Simulation summary

the reaction Ta(N(CH3)2)5(NH2)* → Ta(N(CH3)2)5* + NH2* on N-terminated ε-TaN(10-11) was studied in RPBE//rev-vdW-DF2 (remark: this method puts whole depositions too far uphill), where its reaction energy (each species adsorbed separately) equals -1.48 eV.
The point defect $\mathrm{F_{i}}$ in Ni (at the global minimum of its migration energy profile) was studied in RPBE, where its local moment on the solute equals 0.1 μB and its change in the total moment from the defect equals 0.4 μB.
the H⁻ + SiHFCl dissociation channel of isolated SiH$_2$FCl⁻ was studied in ωB97M-V//ωB97X-D3(BJ) (remark: not checked against measurements; the ion is at best metastable), where its dissociation energy at 0 K equals 3.02 eV.
The band of the Ge-H stretch of GeH bonded to two Ge and Si (one mode per cell) at the reacting site before the step Si-H* + Hf(NMe2)4 → Si-Hf(NMe2)3* + HNMe2 on (2×1)-reconstructed Si$_{0.5}$Ge$_{0.5}$(100) surface with each dimer atom capped by a single H (1.2 nm² supercell) was studied in rev-vdW-DF2 (remark: one random arrangement of the alloy), where its mean length of the stretching bonds equals 1.556 Å.
*HCOOH → *CHOH + *O on Mo(110) predosed with oxygen to 10.7 atoms nm⁻² (1.12 nm² surface supercell) was studied in harmonic transition-state theory on rev-vdW-DF2 (remark: this method missed its lab check on clean surfaces' barriers; the layer has a lower arrangement that the search missed; the barrier may be far too high, as the path may not begin at the reactant's lowest pose; counts from the reactant's rearranged layer; the top may be too high, as its layer is in a higher form than the reactant's), where its log10 of the backward rate constant in s⁻¹ (300 °C, per site at unit coverages) equals -6.4.
Within B2GP-PLYP-D3(BJ)//ωB97X-D3(BJ), gaseous ZnH(NHtBu) (name: (tert-butylamido)hydridozinc) (remark: not checked against measurements; the ion is at best metastable) is found to have an adiabatic electron affinity of -0.36 eV and an anion vertical detachment energy of 0.44 eV.
NiAl [Pm-3m] (in tension along [100], other stresses relaxed) was studied in RPBE, where its true tensile stress (at 1% tensile strain) equals 0.88 GPa, its true tensile stress (at 2.5% tensile strain) equals 1.97 GPa, its true tensile stress (at 5% tensile strain) equals 3.45 GPa, its true tensile stress (at 7.5% tensile strain) equals 4.72 GPa, its true tensile stress (at 10% tensile strain) equals 5.79 GPa and its true tensile stress (at 12.5% tensile strain) equals 6.75 GPa.
Within RPBE, C$_2$H$_2$ on the bare rhodium (111) surface (molecular adsorbate, areal density 1.01 nm⁻²) (remark: the same calculation in r2SCAN+rVV10 missed its lab check) is found to have an adsorption energy (negative if bound) of -2.12 eV.
Within r2SCAN+rVV10, an isolated slab with 8 metal-atom layers built from bulk P21/c ZrO$_2$ in the (001) orientation (2 × (O → 2 F) per face per cell, cell area 27 Å²) (remark: not checked against measurements) is found to have a surface energy (mean of both faces, relative to the crystal and free HF and H2O at 0 K) of -1.0 J/m², an energy relative to the bulk monoclinic (P21/c) phase and free HF and H2O at 0 K of -203.4 meV per cation, an energy change from the bare film (per O replaced by 2 F, taking up HF and giving off H2O, negative if favorable) of -2.349 eV, a magnitude of the difference between its faces' vacuum levels of 0.00 eV and a change in ionisation energy from the bare film (from the bulk band edge, mean of both faces) of 1.74 eV.
Within scalar-relativistic LDA, an isolated neutral Be–Sb atom pair (ΔE = E$_{pair}$ − ΣE_atom, lowest electronic state identified) (remark: not checked against measurements) is found to have an interaction energy (1.5 Å apart) of 4.970 eV, an interaction energy (1.6 Å apart) of 2.480 eV, an interaction energy (1.8 Å apart) of -0.364 eV, an interaction energy (2 Å apart) of -1.466 eV and an interaction energy (2.2 Å apart) of -1.668 eV.
the transition state of the gas-phase ligand exchange SiH3N(CH3)2 + Al(C2H5)3 → SiH2(CH2CH3)(N(CH3)2) + AlH(C2H5)2 (reaction path with spin multiplicity 1) was studied in ωB97X-D3(BJ), where its Si-H distance (breaking bond) equals 1.64 Å, its Si-H Mayer bond order (breaking bond) equals 0.45, its Al-C distance (breaking bond) equals 2.08 Å, its Al-C Mayer bond order (breaking bond) equals 0.63, its Si-C distance (forming bond) equals 2.30 Å and its Si-C Mayer bond order (forming bond) equals 0.45.
SiF-covered Si-terminated TaSi$_2$(10$\bar{1}$2) (1.53 nm² surface supercell) was studied in RPBE//rev-vdW-DF2 (remark: not checked against measurements), where its mean formation energy per adsorbate (0.7 per nm², against HF(g), SiH4(g) and H2(g)) equals -1.31 eV, its mean formation energy per adsorbate (2.0 per nm², against HF(g), SiH4(g) and H2(g)) equals -1.35 eV, its mean formation energy per adsorbate (3.9 per nm², against HF(g), SiH4(g) and H2(g)) equals -1.34 eV, its mean formation energy per adsorbate (7.9 per nm², against HF(g), SiH4(g) and H2(g)) equals -1.11 eV and its mean formation energy per adsorbate (9.8 per nm², against HF(g), SiH4(g) and H2(g)) equals -0.90 eV.
w-Al$_{0.67}$Sc$_{0.33}$N with 4.17% As on the anion sublattice (no applied stress, one SQS realization with cell contents Al$_{32}$Sc$_{16}$N$_{46}$As$_2$) was studied in HSE06 hybrid DFT, where its longitudinal sound speed along c at open circuit equals 8.93 km/s.
Within RPBE//rev-vdW-DF2, the reaction SiCl₂CH₂CHCH₂(a) → SiClCH₂CHCH₂(a) + Cl(a) on RhSi(011) in the MnP structure with Si termination (axes b < a < c) (remark: no saddle, as the path falls straight to the products) is found to have an energy of the proposed path's top above the adsorbed reactant of 0.06 eV.
N_O in a-In$_2$O$_3$ (charge +1, as N bonded to an O, with O bonded to In at 2.20 Å, In at 2.32 Å, In at 2.46 Å, and N bonded to In at 2.09 Å, In at 2.15 Å, In at 2.18 Å) was studied in r2SCAN meta-GGA (remark: a learned potential made the glass), where its O-N bond length equals 1.457 Å, its highest harmonic wavenumber of the defect's atoms, with the host held equals 933 cm-1, its Bader charge of that O equals -0.87 e and its Bader charge of that N equals -0.88 e.
Within r2SCAN+rVV10//rev-vdW-DF2, BH$_2$OC(CH$_3$)(CHC(CH$_3$)(O))* → acac* + BH$_2$* on Co(0001) (acac: acetylacetonate) (remark: not checked against measurements) is found to have a reaction energy (each species adsorbed separately) of 0.36 eV.
A nearest-neighbor $\mathrm{H_{i}}$–$\mathrm{H_{i}}$ pair in monoclinic HfO$_2$ [P2$_1$/c, #14] (charge -1, spin 1/2, about Ci symmetry, nucleus: Hf with 2 H at 2.05 to 2.49 Å and 7 O at 2.07 to 2.28 Å, 2.05 Å from the atom with the most spin, mean of 2 alike) was studied in PBEsol on HSE06 geometries (remark: hardly checked against measurements for such a metal; this charge is never the stable one; the orbital term is left out, and may be large; the isotropic part lacks core polarization), where its isotropic ¹⁷⁷Hf hyperfine coupling a equals 56.4 MHz and its axial ¹⁷⁷Hf hyperfine coupling b (A∥ = a + 2b) equals 8.39 MHz.
Within r2SCAN meta-GGA, the point defect $\mathrm{Au_{Hf}}$ in HfN [Fm$\bar{3}$m, #225] (chemical potentials bounded by the elemental phases or spontaneous vacancy formation, competing compounds not considered) (remark: not checked against measurements) is found to have a solution energy (Hf-rich, Au from bulk Au) of 5.42 eV and a solution energy (N-rich, Au from bulk Au) of 4.54 eV.
gaseous TiF(NH3) (name: amminefluorotitanium) was studied in ωB97M-V//ωB97X-D3(BJ), where its Ti 4s share of the extra electron's orbital in the relaxed anion equals 46 %, its H 1s share of the extra electron's orbital in the relaxed anion equals 8 %, its Ti 3d share of the extra electron's orbital in the relaxed anion equals 8 %, its N 2s share of the extra electron's orbital in the relaxed anion equals 5 %, its share of the extra electron's orbital in the relaxed anion that lies outside the free atoms' occupied shells equals 33 % and its root-mean-square radius of the extra electron's orbital in the relaxed anion equals 3.4 Å.
Within DFT (PBEsol), SiO$_2$ [P3$_1$21, #152] (α-quartz structure, (01$\bar{1}$1)[$\bar{1}$2$\bar{1}$$\bar{3}$] shear, all other stress components relaxed) (remark: the same calculation in r2SCAN missed its lab check; another distortion may set in much earlier; the indices depend on the axes' setting, which may be turned 180° about c from the usual one) is found to have an ideal shear strength (first peak of the true stress) of 14.1 GPa.
Cu2 on S-deficient monolayer MoS$_2$ (freestanding, one S vacancy per 16 top S sites) (lowest-lying isomer found, unreacted with the support) was studied in DFT (PBEsol) (remark: the same calculation in r2SCAN+rVV10 missed its lab check; each separated part has a vacancy of its own; a much lower form may have been missed), where its binding energy per atom against isolated adatoms (positive if bound) equals -0.36 eV and its energy to detach one atom as an isolated adatom equals -0.72 eV.
Within r2SCAN meta-GGA, HfRuP [P$\bar{6}$2m, #189] (remark: not checked against measurements; the lattice has imaginary phonons at 295 K in one or more functionals) is found to have a share of the projected density of states at the Fermi level (P s orbitals) of 1 %, a share of the projected density of states at the Fermi level (P p orbitals) of 9 % and a share of the projected density of states at the Fermi level (P d orbitals) of 1 %.
the aqueous equilibrium [SiO(OH)3]⁻ + C2H4O2 ⇌ [Si(C2H3O2)(OH)4]⁻ (ligand, in any protonation state: acetate) was studied in ωB97M-V/C-PCM//B3LYP-D4 with no outer waters (remark: not checked against measurements, and ωB97M-V/SMD's mean absolute error on binding constants is 8.1 log units), where its log10 of the equilibrium constant at 25 °C equals 3.3.
Within r2SCAN+rVV10//PBE0-D3(BJ), the gas-phase reaction BHCl2 → BCl + HCl (remark: the same calculation in ωB97M-V missed its lab check on main-group barriers; the saddle lies below the separated products) is found to have an activation enthalpy at 298 K (one step) of 340.5 kJ/mol.
Within RPBE on rescaled rev-vdW-DF2 geometries, a substitutional Sb atom in the top layer of Al(111) (remark: the same calculation in rev-vdW-DF2 missed its lab check on pure metals) is found to have a substitution energy (Sb taken from gaseous SbH3 minus 3/2 H2, Al returned to solid Al) of -0.98 eV and a segregation energy (from the like site 4.7 Å deep, negative if this site is favored) of -1.06 eV.
The reaction Ru(dmbd)(CO)2* + H2 → RuH(CO)2(dmbd·H)* on amorphous Al$_2$O$_3$ slab with a coverage of 7.2 OH nm⁻², holding the Ru(dmbd)(CO)$_2$ fragment left when Ru(dmbd)(CO)$_3$ loses CO (1.11 nm² surface unit cell) was studied in rev-vdW-DF2//r2SCAN+rVV10 (remark: not checked against measurements; a higher saddle may lie on the way; an unconfirmed saddle; one patch of a glass that a learned potential made; the slab has a lower form), where its activation barrier (from the adsorbed state) equals 1.05 eV and its transition-state energy (relative to the separated reactants) equals 0.95 eV.
Within r2SCAN meta-GGA, a Zn atom (bonded to 5 O; 3.84 Å from the defect) at an O vacancy (charge +2; the missing O was bonded to 3 In and 1 Ga; nearest metals Ga at 2.1 Å, In at 2.3 Å, In at 2.4 Å, In at 2.5 Å and Zn at 3.1 Å) in amorphous InGaZnO4 (remark: such values missed their lab check; a learned potential made the glass; includes a lasting rearrangement of the glass) is found to have a quadrupole coupling C_Q of ⁶⁷Zn of 25.1 MHz and a field-gradient asymmetry η of 0.63.
An O atom (bonded to 3 In; 2.56 Å from the defect) at interstitial H (charge -1; as a hydroxyl; nearest metals In at 2.4 Å, In at 2.5 Å, In at 2.8 Å, In at 2.9 Å and In at 2.9 Å) in amorphous 4:1:1 indium-gallium-zinc oxide was studied in HSE06 on r2SCAN geometries (remark: such values missed their lab check; a learned potential made the glass; it may ionize in a larger cell; metals trap two of the electrons, and in HSE06 such forms are almost never as stable as charge +1; includes a lasting rearrangement of the glass), where its quadrupole coupling C_Q of ¹⁷O equals 4.68 MHz.
A zinc atom occupying a boron lattice site in zincblende BP [F-43m] was studied in HSE06 hybrid DFT (remark: unreliable, as a larger cell changes the relaxation energy greatly; not checked against measurements), where its mean phonon energy (electron capture at charge 0) equals 79 meV.
Within RPBE//rev-vdW-DF2, adsorbed acetylacetonate decomposing to CH$_3$C(O)CC(CH$_3$)O* + H* on an Al/Rh-terminated RhAl(110) slab (acac: acetylacetonate) is found to have an activation barrier from the adsorbed reactant of 0.05 eV.
Within HSE06-D3//r2SCAN+rVV10, AlMe3 adsorbed on fluorinated β-Ga2O3(010), with 2.9 terminal F and 8.7 bridging F per nm² (molecular adsorbate, areal density 0.73 nm⁻²) (remark: not checked against measurements; partly dissociated, with a bond stretched by over 18%; the surface is metastable, as it has a lower form; at best metastable, as a reacted form is lower in r2SCAN+rVV10) is found to have an adsorption energy (against half a free Al2Me6 molecule) of -1.52 eV.
wurtzite ZnO doped with 25% Ca on the cation sites (single-domain, fully relaxed Zn$_{36}$Ca$_{12}$O$_{48}$ supercell, one special quasi-random structure) was studied in DFT-LDA (remark: the same calculation in r2SCAN+rVV10 missed its lab check), where its piezoelectric constant d33 equals 35.3 pm/V, its piezoelectric constant d31 equals -14.8 pm/V, its piezoelectric constant d15 equals -13.0 pm/V and its piezoelectric constant d33,f of a clamped film (along c) equals 12.85 pm/V.